We ran r²SCAN on YBO<sub>3</sub> (space group #2) and found that its elastic tensor component C<sub>45</sub> is 1.4 GPa, its elastic tensor component C<sub>46</sub> is -4.2 GPa and its elastic tensor component C<sub>56</sub> is -6.8 GPa. We ran HSE06 on ErSeO<sub>3</sub>F (space group #14) (remark: 4f levels left out) and found that its theoretical smallest direct gap is 6.03 eV. We ran r2SCAN+U+rVV10 on Cs2NaCrCl6 (space group P-3m1) and found that its mean atomic volume is 28.1 A^3/atom. When SnAlPd<sub>2</sub>La (space group #129) is calculated with r²SCAN, the position of the reflectivity dip is 420 nm and the dip reflectance is 32 %.